Simulation summary

rev-vdW-DF2//r2SCAN+rVV10 predicts that tricarbonyl(2,3-dimethylbutadiene)ruthenium adsorbed on chlorinated monoclinic HfO2(-111) slab with a terminal Cl density of 2.3 nm⁻² and a bridging Cl density of 6.9 nm⁻² (1.31 nm² surface unit cell) (remark: not checked against measurements; includes the strain of a crowded layer) has a molecular adsorption energy, E(surface + molecule) − E(surface) − E(molecule) of -0.52 eV.
transition-state theory on optB88-vdW//r2SCAN+rVV10 predicts that the reaction Ru(tmm)(CO)3 → Ru(tmm)(CO)2* + CO* (Ru(tmm)(CO)3 = tricarbonyl(trimethylenemethane)ruthenium) at a full inhibitor layer of imidazole (bound by imidazole → C3H3N2* + ½ H2; 6.1 per nm²), less one molecule per cell, on clean (111) facet of Cu (1.48 nm² supercell, gas pressure 10 Pa) (remark: not checked against measurements; an unconfirmed saddle; with estimated vibrations) has a log10 of the rate constant from the adsorbed state in s⁻¹ at 250 °C of -5.3.
transition-state theory on HSE06-D3(BJ)//r2SCAN+rVV10 predicts that the reaction CoCp(CO)2 → Co(C5H5)(CO)* + CO (CoCp(CO)2 = dicarbonyl(cyclopentadienyl)cobalt) at a full inhibitor layer of acetic acid (bound by AcOH + OH* → C2H3O2* + H2O; 3.4 per nm²) on amorphous SiO2 with 4.1 OH per nm² (1.45 nm² cell, gas at 10 Pa) (remark: not checked against measurements; from a constrained structure, not a true saddle; one patch of a glass that a learned potential made; the slab has a lower form; with estimated vibrations) has a log10 of the rate constant from the adsorbed state in s⁻¹ at 250 °C of -7.6.
r2SCAN+rVV10 predicts that methoxo(methyl)bis(methylcyclopentadienyl)hafnium adsorbed on amorphous Si3N4 slab terminated by F (4.3 per nm²) and NH (4.3 per nm²) (1.16 nm² surface unit cell) (remark: one patch of a glass that a learned potential made; the slab has a lower form) has a change in the cell's dipole moment on adsorption (positive if its positive end points outward) of 0.35 e Å, a vibrational zero-point term in the adsorption energy of 0.05 eV and an adsorption entropy ΔS_ads at 250 °C and 1 bar, harmonic approximation of -213 J/(mol K).
transition-state theory on optB88-vdW//r2SCAN+rVV10 gives the reaction Ru(tmm)(CO)3 → Ru(tmm)(CO)2* + CO* (Ru(tmm)(CO)3 = tricarbonyl(trimethylenemethane)ruthenium) at a full inhibitor layer of (dimethylamino)trimethylsilane (bound by SiMe3(NMe2) → SiC3H9* + C2H6N*; 1.1 per nm²) on Ru(0001) with a (2×2) overlayer of 0.25 ML O in hcp hollow sites (1.76 nm² supercell, gas pressure 10 Pa) (remark: not checked against measurements; a higher saddle may lie on the way; from a constrained structure, not a true saddle; the inhibitors move aside, over an unknown barrier; with estimated vibrations) a log10 of the rate constant from the adsorbed state in s⁻¹ at 250 °C of 8.1.
transition-state theory on r2SCAN+rVV10 gives the reaction Ru(tmm)(CO)3 → C7H5O3Ru* + H* (by C-H scission, and then H2O leaves to the gas; Ru(tmm)(CO)3 = tricarbonyl(trimethylenemethane)ruthenium) at a full inhibitor layer of butanethiol (bound by BuSH + OH* → C4H9S* + H2O; 5.7 per nm²), less one molecule per cell, on wz-CoO(0001) with 5.7 bridging OH nm⁻², as a model of the native oxide on cobalt (1.40 nm² supercell, gas pressure 10 Pa) (remark: not checked against measurements; from a constrained structure, not a true saddle; the highest top is that of the by-product's leaving; the true top may be higher; with estimated vibrations) a log10 of the prefactor of the reaction from the adsorbed state in s⁻¹ at 250 °C of 12.9 and a log10 of the rate constant from the adsorbed state in s⁻¹ at 250 °C of -19.7.
r2SCAN+rVV10 predicts that tetrakis(tert-butoxo)hafnium adsorbed on (111) face of TiN with a complete NH adlayer in the bulk-continuation nitrogen sites (1.47 nm² surface unit cell) has a closest-contact distance r_min from adsorbate H to surface H of 2.01 Å and a net molecular charge in the adsorbed state (Bader partitioning) of -0.01 e.
transition-state theory on rev-vdW-DF2//r2SCAN+rVV10 gives the reaction C7H15F3NSi* → CH2* + C6H13F3NSi* at a full inhibitor layer of (dimethylamino)dimethyl(3,3,3-trifluoropropyl)silane (bound by SiMe2(C2H4CF3)(NMe2) → SiC7H15NF3* + ½ H2; 2.0 per nm²) on clean (110) facet of Mo (1.54 nm² surface unit cell) (remark: r2SCAN+rVV10 missed its lab check on layers' densities and losses; faster ways of decomposing weren't searched; the product can fall back, so it assumes a further step that takes 1 s; the products may lie far above their lowest places; the reference surface relaxed to a lower form; with estimated vibrations) a log10 of the net rate per site in s⁻¹ at 150 °C, ignoring competing reactions of 3.2, a log10 of the net rate per site in s⁻¹ at 250 °C, ignoring competing reactions of 2.5, a log10 of the net rate per site in s⁻¹ at 350 °C, ignoring competing reactions of 2.0 and a log10 of the net rate per site in s⁻¹ at 450 °C, ignoring competing reactions of 1.7.
transition-state theory on rev-vdW-DF2//r2SCAN+rVV10 gives the reaction Ru(chd)(CO)2* + H2 → RuH(CO)2(chd·H)* (and then RuC8H10O2 leaves to the gas) on amorphous Al2O3 with an OH density of 7.2 nm⁻², functionalized through Ru(chd)(CO)3 → Ru(chd)(CO)2* + CO, chd = cyclohexadiene (1.11 nm² supercell, gas pressure 10 Pa) (remark: not checked against measurements; an upper limit; one patch of a glass that a learned potential made; the path runs on past a lower product; the saddle covers only part of the step; the saddle may be that of another motion; the slab has a lower form; with estimated vibrations) a log10 of the net rate per site in s⁻¹ at 150 °C, ignoring competing reactions of -8.7, a log10 of the net rate per site in s⁻¹ at 250 °C, ignoring competing reactions of -5.5, a log10 of the net rate per site in s⁻¹ at 350 °C, ignoring competing reactions of -3.4 and a log10 of the net rate per site in s⁻¹ at 450 °C, ignoring competing reactions of -1.9.
transition-state theory on optB88-vdW//r2SCAN+rVV10 predicts that the reaction HfCl4 → HfCl3* + Cl* at a full inhibitor layer of pyridine (bound by pyridine → C5H4N* + ½ H2; 5.2 per nm²) on bare cubic TaN(100), distorted (1.54 nm² cell, gas at 10 Pa) (remark: not checked against measurements; from a constrained structure, not a true saddle; the ideal slab's distortion is peculiar to this cell; the reference layer relaxed to a lower form; the top may be a constrained point on the way into the layer; with estimated vibrations) has a log10 of the rate constant of the reverse reaction in s⁻¹ at 250 °C of 7.6.
transition-state theory on optB88-vdW//r2SCAN+rVV10 gives dimethylbis(methylcyclopentadienyl)hafnium adsorbed on a full inhibitor layer of butanethiol (bound by BuSH → C4H9S* + ½ H2; 6.1 per nm²), less one molecule per cell, on bare W(110) (1.48 nm² cell) (remark: not checked against measurements; the reference layer relaxed to a lower form; with estimated vibrations) a log10 of the molecular desorption rate constant in s⁻¹ at 150 °C of 8.8, a log10 of the molecular desorption rate constant in s⁻¹ at 250 °C of 10.7 and a log10 of the molecular desorption rate constant in s⁻¹ at 350 °C of 11.9.